| Formula | Space group | System | experiment | Method | Remark | Result |
|---|---|---|---|---|---|---|
| C<sub>2</sub>H<sub>6</sub>Cl<sub>2</sub>SO | P2<sub>1</sub>, No. 4 | - | - | DFT-PBEsol | doubtful | hole mass (harmonic mean over directions) 2.695 m_e |
| BaHSeI | P6<sub>3</sub>mc, No. 186 | - | - | LAK | - | hole mass (harmonic mean over directions) 1.955 m_e |
| H2InCl5 | P1 | on the lattice of H2GaCl5 | - | GAM | doubtful | hole mass (harmonic mean over directions) 2.297 m_e |
| C<sub>28</sub>H<sub>30</sub>O<sub>2</sub>S<sub>2</sub> | P-1, No. 2 | at 1.5 GPa | - | vdW-DF2 | - | hole mass (harmonic mean over directions) 1.846 m_e |
| YLuAl2O6 | #164 | +2% uniaxial strain along [1-100] | - | revTPSS | - | hole mass (harmonic mean over directions) 1.172 m_e; energy relative to the unstrained cell 0.711 meV/atom; uniaxial stress, positive in tension 3.398 GPa |
| Cs<sub>2</sub>CaMn<sub>2</sub>Te<sub>4</sub> | C2/m, No. 12 | +2.4% biaxial strain in the (010) plane, other dimensions held | - | DFT-PBEsol | doubtful | hole mass (harmonic mean over directions) 0.543 m_e |
| perovskite potassium zinc trifluoride | - | +2.4% biaxial strain in the (110) plane, other dimensions held | - | DFT-PBEsol | doubtful | hole mass (harmonic mean over directions) 1.153 m_e |
| InAlB<sub>2</sub>N<sub>4</sub> | P3m1, No. 156 | - | - | vdW-DF | - | hole mass (harmonic mean over directions) 0.664 m_e |
| C<sub>8</sub>H<sub>20</sub>AuF<sub>6</sub>N<sub>4</sub>P | C2/m, No. 12 | at 3 GPa | - | HSE06+D3 | doubtful | hole mass (harmonic mean over directions) 2.762 m_e |
| KTiSe<sub>2</sub> | C2/c, No. 15 | on the lattice of RbTiSe2 | - | DFT-PBEsol | doubtful: the gap is so narrow that the bands may be inverted | hole mass (harmonic mean over directions) 2.820 m_e |
| h-boron nitride | P6<sub>3</sub>/mmc, No. 194 | -4.5% biaxial strain in the (0001) plane | - | r2SCAN+rVV10 | doubtful | hole mass (harmonic mean over directions) 0.949 m_e |
| CH<sub>4</sub>N<sub>2</sub>O | Pnma, No. 62 | - | - | r2SCAN+D3(BJ) | - | hole mass (harmonic mean over directions) 2.912 m_e |
| SrAsP | Pna21 | - | - | DFT-r2SCAN | - | hole mass (harmonic mean over directions) 1.443 m_e |
| C4H10N4Te2 | P-1 | at 4 GPa | - | r2SCAN+D3(BJ) | doubtful | hole mass (harmonic mean over directions) 1.170 m_e |
| Li<sub>2</sub>Ta<sub>2</sub>SeTe<sub>3</sub> | P3m1, No. 156 | at 2 GPa | - | WC | - | hole mass (harmonic mean over directions) 0.785 m_e |
| LiNbO3-type zinc tin trioxide | R3c, No. 161 | - | - | DFT-PBEsol | - | hole mass (harmonic mean over directions) 2.215 m_e |
| 2H-elemental silicon | - | - | Si (diamond, Fd-3m): hole mass 0.52 m_e (300 K) | GFN1-xTB (tight binding) | - | hole mass (harmonic mean over directions) 0.380 m_e |
| KSrSb | P4/nmm, No. 129 | - | - | DFT (LDA) | doubtful | hole mass (harmonic mean over directions) 1.188 m_e |
| Ga2Al3P5 | R3m | - | - | DFT-r2SCAN | - | hole mass (harmonic mean over directions) 0.299 m_e |
| lead(II) zirconate | R-3c, No. 167 | +4.5% shear strain between [1-100] and [0001] | - | DFT-r2SCAN | - | hole mass (harmonic mean over directions) 0.800 m_e; median energy of the optical transitions 6.588 eV; energy relative to the unstrained cell 3.864 meV/atom; shear stress 2.610 GPa |
| B2 magnesium monoxide | - | at 8 GPa | - | optB88-vdW | - | hole mass (harmonic mean over directions) 1.307 m_e |
| Zn2SeS | Pmc21 | - | - | HLE17 | - | hole mass (harmonic mean over directions) 0.540 m_e; median energy of the optical transitions 6.633 eV |
| CaMnTeSO<sub>8</sub> | P3m1, No. 156 | - | - | DFT-r2SCAN | doubtful | hole mass (harmonic mean over directions) 3.145 m_e |
| LaInS<sub>2</sub> | R-3m, No. 166 | -3% biaxial strain in the (0001) plane | - | DFT-r2SCAN | - | hole mass (harmonic mean over directions) 0.389 m_e; energy relative to the unstrained cell 12.89 meV/atom; mean in-plane stress, positive in tension -2.395 GPa |